Calculated properties

We ran r2SCAN on AuGeSiP$_{3}$ [Cm, No. 8] and found that its reflectance (450 nm) is 46 %, its reflectance (550 nm) is 44 %, its reflectance (633 nm) is 43 % and its reflectance (650 nm) is 43 %.
We ran r2SCAN on GaHf$_{4}$S$_{8}$ [F$\bar{4}$3m, No. 216] and found that its reflectance (450 nm) is 26 %, its reflectance (550 nm) is 14 %, its reflectance (633 nm) is 11 % and its reflectance (650 nm) is 10 %.